DFT results

Within HSE06 on r²SCAN geometries, a Zn atom (bonded to 4 O; 3.69 Å from the defect) at an O vacancy (charge +2; the missing O was bonded to 2 In and 1 Ga; nearest metals In at 2.1 Å, In at 2.5 Å, Ga at 2.6 Å, Ga at 3.2 Å and Zn at 3.6 Å) in low-density amorphous InGaZnO4 (5.53 g/cm³) (remark: such values missed their lab check; a learned potential made the glass; includes a lasting rearrangement of the glass) is found to have a nuclear quadrupole coupling constant C_Q of ⁶⁷Zn of 27.7 MHz.